DFT results

- orthorhombic Pt4LiCu11 in Amm2, orthorhombic, closely spaced dopants: HISS (remark: doubtful: it includes the strain energy of another functional's geometry) pair interaction energy E_int (negative values indicate attraction) 0.047 eV
- trigonal Ta6GeSe11 in P31m, trigonal, middle impurity pair: HSE06+D3(BJ) (remark: doubtful: it includes the strain energy of another functional's geometry) pair interaction energy E_int (negative values indicate attraction) -0.393 eV
- monoclinic Ta9Pd25Si2 in Cm, monoclinic, closely spaced dopants: HSE (remark: doubtful: it includes the strain energy of another functional's geometry) pair interaction energy E_int (negative values indicate attraction) 1.099 eV
- SnBGe10 in P1, middle pair: r²SCAN+rVV10 (remark: doubtful: it includes the strain energy of another functional's geometry) pair interaction energy E_int (negative values indicate attraction) 0.073 eV
- triclinic Ba6Ni2SiO7 in P1, triclinic, middle impurity pair: GGA-PBEsol (remark: doubtful: the reference from which the result counts may be unsound) pair interaction energy E_int (negative values indicate attraction) -1.685 eV
- monoclinic Pb4Cd2Sn2AsTe7 in Cm, monoclinic, middle impurity pair: HSE (remark: doubtful: it includes the strain energy of another functional's geometry) pair interaction energy E_int (negative values indicate attraction) -0.002 eV
- triclinic Y4Ru6SiGe9 in P1, triclinic, middle impurity pair: AM05 (remark: doubtful: it includes the strain energy of another functional's geometry) pair interaction energy E_int (negative values indicate attraction) 0.013 eV
- triclinic Hg2Zn6Se5STe2 in P1, triclinic, closely spaced dopants: MACE-MPA-0+D3(BJ) (machine-learned potential) pair interaction energy E_int (negative values indicate attraction) -0.089 eV
- monoclinic Ga8TaTe7 in C2/m, monoclinic, closely spaced dopants: SCAN+rVV10 (remark: doubtful: it includes the strain energy of another functional's geometry) pair interaction energy E_int (negative values indicate attraction) -3.661 eV
- hexagonal W4SiSe7 in P-6m2, hexagonal, closely spaced dopants: HISS (remark: doubtful: it includes the strain energy of another functional's geometry) pair interaction energy E_int (negative values indicate attraction) -0.777 eV
- Mg5SbZn3S9 in P1, middle pair: r²SCAN+D3(BJ) (remark: doubtful: it includes the strain energy of another functional's geometry) pair interaction energy E_int (negative values indicate attraction) -0.213 eV
- trigonal Hf2Pd2Te7Cl in P-3m1, trigonal, middle impurity pair: HSE (remark: doubtful: it includes the strain energy of another functional's geometry) pair interaction energy E_int (negative values indicate attraction) 1.317 eV
- triclinic Ga14Se7Bi2Te12 in P1, triclinic, closely spaced dopants: r²SCAN (remark: doubtful) pair interaction energy E_int (negative values indicate attraction) -0.457 eV
- rhombohedral ordered In3Se3.5S0.5 in R3m, rhombohedral, distant dopant pair: LDA (remark: doubtful: it includes the strain energy of another functional's geometry) pair interaction energy E_int (negative values indicate attraction) 0.025 eV
- orthorhombic GaAl5GeBN8 in Fmm2, orthorhombic, distant dopant pair: rSCAN (remark: doubtful: it includes the strain energy of another functional's geometry) pair interaction energy E_int (negative values indicate attraction) -0.948 eV
- trigonal Al2In13Ga9Se24 in P31m, trigonal, closely spaced dopants: PET-OMAD-S+D3(BJ) (machine-learned potential) pair interaction energy E_int (negative values indicate attraction) 0.198 eV
- Ag2In9Pb in Cm, close pair: r²SCAN (remark: doubtful: the k-mesh, or the interpolation on it, may be too coarse) pair interaction energy E_int (negative values indicate attraction) -0.051 eV
- Sn3Ge6Si14P in P1, middle pair: GGA-PBEsol pair interaction energy E_int (negative values indicate attraction) 0.532 eV
- triclinic Ag4In2B2PSe7 in P1, triclinic, closely spaced dopants: PBEsol+D3(BJ) (remark: doubtful: it includes the strain energy of another functional's geometry) pair interaction energy E_int (negative values indicate attraction) 0.031 eV
- triclinic Si35C33O2 in P1, triclinic, middle impurity pair: r²SCAN+D4 (remark: doubtful: the cell isn't fully relaxed) pair interaction energy E_int (negative values indicate attraction) 0.093 eV
- triclinic NiSb7Te6 in P1, triclinic, middle impurity pair: SevenNet-l3i5+D3(BJ) (machine-learned potential) (remark: doubtful) pair interaction energy E_int (negative values indicate attraction) -0.323 eV
- La6Pd12PtZn4 in Amm2, close pair: PET-OMAD-S (machine-learned potential) pair interaction energy E_int (negative values indicate attraction) 0.450 eV
- monoclinic PdPt11Te6 in Cm, monoclinic, middle impurity pair: GGA-PBEsol (remark: doubtful: the cells may differ in a second way, such as a distortion that only some of them made, so their differences needn't come from the stated change) pair interaction energy E_int (negative values indicate attraction) 0.204 eV
- triclinic Cd2Sn4Zn2O7N in P1, triclinic, distant dopant pair: optPBE-vdW (remark: doubtful: it includes the strain energy of another functional's geometry) pair interaction energy E_int (negative values indicate attraction) 0.159 eV